{"compound": "In₆As₅Sb", "space_group": "C2", "system": "neutral As vacancy (site 3 of 5), 36-atom supercell, referenced to the pure elements", "method": "r²SCAN+rVV10", "defect formation enthalpy ΔH_f [eV]": 2.81}
{"compound": "CdZn3Te4", "space_group": "Cm", "system": "(010) surface, 8.7 Å film", "method": "HSE06 hybrid DFT", "E_surf [J/m^2]": 0.24}
{"compound": "rubidium indium molybdate (RbInMo₂O₈)", "space_group": "P3̄m1", "system": "S dopant on an O site (1-fold site), 1/24 substitution", "method": "r2SCAN meta-GGA", "substitutional energy [eV]": 2.03}
{"compound": "FePd₂Cu", "space_group": "I4/mmm", "method": "DFT-LDA", "density of states within about 0.2 eV of the Fermi energy [states/eV per atom]": 0.570, "average Fermi velocity [10⁵ m/s]": 4.001, "spin polarization ratio near the Fermi energy [%]": -51.27, "max. atomic spin moment m_s [Bohr magnetons]": 3.039}
{"compound": "Fe₂HfF₈", "space_group": "I4̄2m", "method": "PBEsol+U", "max. atomic spin moment m_s [Bohr magnetons]": 3.761}
{"compound": "LaYAgCu", "space_group": "F4̄3m", "system": "(110)-oriented surface, 7.6 Å slab", "method": "r²SCAN+SOC", "E_surf [J/m^2]": 0.96}
{"compound": "Zr2VSe6", "space_group": "C2/m", "method": "PBEsol+DMFT", "calculated band gap [eV]": 0.00}
{"compound": "SrLiTeF", "space_group": "P4/nmm", "method": "HSE06 hybrid DFT", "mean atomic volume [A^3/atom]": 22.1}
{"compound": "Ba₂NF", "space_group": "R3̄m", "system": "(101̄0)-oriented surface, 3.4 Å slab", "method": "PET-MAD-S 1.6 (machine-learned potential)", "E_surf [J/m^2]": 0.60}
{"compound": "InAlSeS", "space_group": "Pnma", "method": "rev-vdW-DF2", "hole effective mass (harmonic mean over directions) [m_0]": 0.470, "enthalpy of mixing ΔH_mix from the Pnma end members InAlS₂ and InAlSe₂ [meV atom⁻¹]": -16.20}
{"compound": "ScNiSn", "system": "(100)-cut slab, thickness of about 10 Å, with substitution of the outermost Sn by Si", "method": "HSE06 hybrid DFT", "calculated band gap [eV]": 0.00}
{"compound": "Ga₆Al₂P₄Sb₃As", "space_group": "Cm", "method": "PET-OMat-S (machine-learned potential)", "ΔH_f [eV per atom]": -0.29}